formula & space group & case & theory & remark & LDA-calculated energy gap [eV] \\
\hline
CaTmNiGe$_{3}$ & No. 65 & compare: mixture & DFT (LDA) & 4f levels left out & 0.00 \\